| compound | symmetry | system | theory | result |
|---|---|---|---|---|
| PdNi5Te6Se2 | R3m | - | PBEsol+DMFT | largest persistent d-electron local moment in the paramagnet 0.123 μ_B; largest instantaneous d-shell magnetic moment 1.040 μ_B; m*/m_band 1.240 |
| Cd2SnHg3Te6 | Cm, No. 8 | P = 2 GPa | r2SCAN | distance from tin to the furthest atom in its first coordination sphere 3.069 Å; dilatation ΔV/V -3.592 % |